{"formula": "Mg₄ZnS₄Se", "sg": "R3m, No. 160", "xc": "AM05", "mean electron mass [electron masses]": 0.20}
{"formula": "SrCaMgP₂ (strontium calcium magnesium phosphide)", "sg": "Cmc2₁, No. 36", "xc": "HISS", "mean electron mass [electron masses]": 0.36}
{"formula": "Al4SeS5", "sg": "Cm", "xc": "LDA", "remark": "doubtful", "mean electron mass [electron masses]": 0.39}
{"formula": "BaSrTe₂ (barium strontium telluride)", "sg": "R3m, No. 160", "xc": "GGA-PBEsol", "mean electron mass [electron masses]": 0.47}
{"formula": "NaLiTa₂S₄ (sodium lithium tantalum sulfide)", "sg": "P3̄m1, No. 164", "xc": "TPSS", "mean electron mass [electron masses]": 0.51}
{"formula": "YScCO", "sg": "P63mc", "xc": "MS-B86bl", "mean electron mass [electron masses]": 0.81}
{"formula": "YIrH₆ (yttrium iridium hydride)", "sg": "R3̄m, No. 166", "xc": "HSE", "remark": "doubtful", "mean electron mass [electron masses]": 0.61}
{"formula": "Ba₄SrN₂S₂", "sg": "C2/m, No. 12", "xc": "GGA-PBEsol", "mean electron mass [electron masses]": 0.32}
{"formula": "K₃TlIn₂I₆ (potassium thallium indium iodide)", "sg": "Cm, No. 8", "xc": "r²SCAN", "mean electron mass [electron masses]": 0.37}
{"formula": "BeCdZn₂Se₄ (beryllium cadmium zinc selenide)", "sg": "R3m, No. 160", "xc": "GGA-PBEsol", "mean electron mass [electron masses]": 0.11}
{"formula": "Mg₂Hg₂ZnTe₅ (magnesium mercury zinc telluride)", "sg": "R3m, No. 160", "xc": "GGA-PBEsol", "mean electron mass [electron masses]": 0.04}
{"formula": "GaAl₅P₃As₃", "sg": "Pmm2, No. 25", "xc": "mTASK", "mean electron mass [electron masses]": 0.31}